Simulation summary

| formula | symmetry | system | method | C vibrational energy ħω (lowest of three modes, frozen host lattice) [meV] | energy quantum of the second-highest of the three localised carbon vibrations with the host held fixed [meV] | ħω_max of the three C modes (fixed host) [meV] |
|---|---|---|---|---|---|---|
| tetragonal Al₃Ru₂ | I4/mmm | point defect Cᵢ, most stable position, C coordination: 2 Al + 4 Ru | DFT-r2SCAN | 67 | 68 | 95 |